Calculations on gaseous MoMeCl4⁻ (triplet, anion of: tetrachloro(methyl)molybdenum) with ωB97X-D3(BJ) yield a lowest Hirshfeld spin population on one Cl atom of 0.05 and a highest Hirshfeld spin population on one Cl atom of 0.11.

With ωB97X-D3(BJ), we obtain for gaseous GeFCl3⁻ (doublet, anion of: trichlorofluorogermane) a lowest Hirshfeld spin population on one Cl atom of 0.09 and a highest Hirshfeld spin population on one Cl atom of 0.23.

Calculations on gaseous NFCl2⁻ (doublet, in loosely held pieces, anion of: dichlorofluoroamine) with ωB97X-D3(BJ) yield a lowest Hirshfeld spin population on one Cl atom of 0.10 and a highest Hirshfeld spin population on one Cl atom of 0.12.